With HSE, we obtain for SrPbZrTiO$_{6}$ (I-4) (remark: doubtful: it includes the strain energy of another functional's geometry) an alloy formation enthalpy from the I4/m parent compounds Sr$_{2}$ZrTiO$_{6}$ and Pb$_{2}$ZrTiO$_{6}$ of -0.745 meV per atom.